monoclinic HfO2 in P21/c, C on O's site next to interstitial Li, charge 0, spin 1/2, on the O site with 4 Hf at a mean 2.20 Å, about C1 symmetry, nucleus: O with 3 Hf at 2.07 to 2.17 Å and 1 Li at 2.08 Å, 2.79 Å from the atom with the most spin / HSE06 / isotropic hyperfine interaction with the oxygen-17 nucleus -8.45 MHz / ¹⁷O anisotropic hfi parameter (A∥ − a)/2 -3.10 MHz / eQV_zz/h at the ¹⁷O nucleus 1.32 MHz / nuclear quadrupole coupling asymmetry η 0.52 / Voronoi spin population of the atom 0.019 electrons / s-orbital spin population in the atom's PAW sphere 0.001 electrons
monoclinic ZrO2 in P21/c, Nb on Zr's site next to interstitial O, charge -2, spin 1/2, about C1 symmetry, nucleus: O with 1 Nb at 2.09 Å, 2 Zr at 2.09 to 2.17 Å and 2 O at 2.32 to 2.37 Å, part of the defect, 2.09 Å from the atom with the most spin / HSE06 / isotropic hyperfine interaction with the oxygen-17 nucleus -1.17 MHz / ¹⁷O anisotropic hfi parameter (A∥ − a)/2 -4.95 MHz / eQV_zz/h at the ¹⁷O nucleus 2.11 MHz / nuclear quadrupole coupling asymmetry η 0.73 / Voronoi spin population of the atom 0.029 electrons / site-projected net spin of p character (PAW sphere) 0.009 electrons
sapphire (alumina), Ga_Al-Mg_Al complex, charge +2, spin 3/2, about C1 symmetry, nucleus: O with 3 Al at 1.90 to 1.99 Å, 2.69 Å from the atom with the most spin, the higher in isotropic coupling's size of 2 such / PBEsol on HSE06 geometries / isotropic hyperfine interaction with the oxygen-17 nucleus -9.57 MHz / ¹⁷O anisotropic hfi parameter (A∥ − a)/2 -29.2 MHz / eQV_zz/h at the ¹⁷O nucleus -7.97 MHz / Voronoi spin population of the atom 0.620 electrons
cubic yttrium oxide in Ia-3, cubic, Zr_Y-Va_O complex, charge 0, spin 1/2, on the Y site with 6 O at a mean 2.28 Å, about C1 symmetry, nucleus: O with 4 Y at 2.26 to 2.31 Å, 5.73 Å from the atom with the most spin / r2SCAN on HSE06 geometries (remark: in a test radical the isotropic part was over 25% off the all-electron value) / isotropic hyperfine interaction with the oxygen-17 nucleus -9.63 MHz / ¹⁷O anisotropic hfi parameter (A∥ − a)/2 -1.90 MHz
beta-gallium oxide in C2/m, monoclinic, Be_Ga-Ca_Ga complex, charge -1, spin 1/2, on the Ga site with 4 O at a mean 1.84 Å and the Ga site with 6 O at a mean 2.00 Å, about C1 symmetry, nucleus: O with 3 Ga at 1.84 to 1.95 Å, 2.76 Å from the atom with the most spin / HSE06 / isotropic hyperfine interaction with the oxygen-17 nucleus -3.08 MHz / ¹⁷O anisotropic hfi parameter (A∥ − a)/2 -3.55 MHz / eQV_zz/h at the ¹⁷O nucleus 6.87 MHz / nuclear quadrupole coupling asymmetry η 0.12 / Voronoi spin population of the atom 0.017 electrons / s-orbital spin population in the atom's PAW sphere 0.001 electrons
low quartz (silica), Mg_Si-Sn_Si complex, charge -1, spin 1/2, about C1 symmetry, nucleus: O with 1 Si at 1.60 Å and 1 Mg at 1.91 Å, 2.31 Å from the atom with the most spin / DD-PBE0 on HSE06 geometries (remark: HSE06, which gave the structure, may spread the hole too far) / isotropic hyperfine interaction with the oxygen-17 nucleus -76.4 MHz / ¹⁷O anisotropic hfi parameter (A∥ − a)/2 -44.7 MHz / eQV_zz/h at the ¹⁷O nucleus -3.72 MHz / Voronoi spin population of the atom 0.263 electrons
rutile tin dioxide, Al_Sn-In_Sn complex, charge -1, spin 1/2, about Cs symmetry, nucleus: O with 1 Al at 1.95 Å and 2 Sn at 2.05 to 2.06 Å, 2.68 Å from the atom with the most spin, mean of 2 alike / r2SCAN on HSE06 geometries (remark: in a test radical the isotropic part was over 25% off the all-electron value) / isotropic hyperfine interaction with the oxygen-17 nucleus -6.55 MHz / ¹⁷O anisotropic hfi parameter (A∥ − a)/2 -8.39 MHz
MgO in Fm-3m, Zr on Mg's site, charge 0, spin 1, about D4h symmetry, nucleus: O with 6 Mg at 2.08 to 2.12 Å, 4.73 Å from the atom with the most spin, mean of 8 alike / HSE06 / isotropic hyperfine interaction with the oxygen-17 nucleus -0.49 MHz / ¹⁷O anisotropic hfi parameter (A∥ − a)/2 -0.13 MHz / eQV_zz/h at the ¹⁷O nucleus 0.31 MHz / nuclear quadrupole coupling asymmetry η 0.07 / Voronoi spin population of the atom 0.001 electrons
A-lanthanum oxide, point defect Co_La, charge -2, spin 1, about C1 symmetry, nucleus: O with 1 Co at 1.91 Å and 3 La at 2.39 to 2.43 Å, 1.91 Å from the atom with the most spin, mean of 2 alike / DD-PBE0 on HSE06 geometries / isotropic hyperfine interaction with the oxygen-17 nucleus -1.56 MHz / ¹⁷O anisotropic hfi parameter (A∥ − a)/2 -1.97 MHz / eQV_zz/h at the ¹⁷O nucleus -2.26 MHz / Voronoi spin population of the atom 0.021 electrons
rutile titanium dioxide, point defect Ir_Ti, charge +1, spin 1, about D2h symmetry, nucleus: O with 3 Ti at 1.88 to 1.99 Å, 5.39 Å from the atom with the most spin, mean of 4 alike / r2SCAN on HSE06 geometries (remark: in a test radical the isotropic part was over 25% off the all-electron value) / isotropic hyperfine interaction with the oxygen-17 nucleus -0.37 MHz / ¹⁷O anisotropic hfi parameter (A∥ − a)/2 -0.43 MHz
monoclinic IGZO in P2/m, monoclinic, point defect Co_Ga, Ga and Zn ordered in rows, charge -1, spin 3/2, about Cs symmetry, nucleus: O with 1 Ga at 1.85 Å, 2 Zn at 1.96 Å and 1 Co at 2.26 Å, 2.26 Å from the atom with the most spin / r2SCAN on HSE06 geometries (remark: in a test radical the isotropic part was over 25% off the all-electron value) / isotropic hyperfine interaction with the oxygen-17 nucleus -9.48 MHz / ¹⁷O anisotropic hfi parameter (A∥ − a)/2 -2.84 MHz
HZO in Pc, monoclinic, Ga_Hf-Va_O complex, polar orthorhombic phase, Hf and Zr in alternate (001) planes, charge +2, spin 1/2, on the O site with 2 Hf and 1 Zr at a mean 2.11 Å, about C1 symmetry, nucleus: O with 1 Ga at 2.01 Å, 1 Zr at 2.32 Å and 1 Hf at 2.41 Å, with the most spin / r2SCAN on HSE06 geometries (remark: in a test radical the isotropic part was over 25% off the all-electron value) / isotropic hyperfine interaction with the oxygen-17 nucleus -100 MHz / ¹⁷O anisotropic hfi parameter (A∥ − a)/2 -119 MHz
HfSiO4 in I41/amd, F on O's site next to Y on Hf's site, charge +1, spin 1/2, about Cs symmetry, nucleus: O with 1 Si at 1.69 Å, 1 Hf at 2.27 Å and 1 Y at 2.45 Å, with the most spin / r2SCAN on HSE06 geometries (remark: in a test radical the isotropic part was over 25% off the all-electron value) / isotropic hyperfine interaction with the oxygen-17 nucleus -51.7 MHz / ¹⁷O anisotropic hfi parameter (A∥ − a)/2 -67.6 MHz